- In2Sb2AlP5 (Cm): PBEsol density ρ 4.401 g/cm3, average nearest-neighbor distance ⟨d<sub>NN</sub>⟩ 2.522 Å, lattice parameter along the a axis 7.583 Å, unit cell dimension b 4.490 Å, lattice parameter c 14.71 Å, β (conventional cell) 99.20 °
- pyrite-type nickel diarsenide (Pa-3): PBE density ρ 7.111 g/cm3, average nearest-neighbor distance ⟨d<sub>NN</sub>⟩ 2.407 Å, lattice parameter along the a axis 5.797 Å, ⟨d<sub>NN</sub>⟩ (Ni site, 6-fold coordination) 2.407 Å [measured: density = 7.24 g/cm³ (pyrite, 298 K), a = 5.763 Å (pyrite, 298 K)]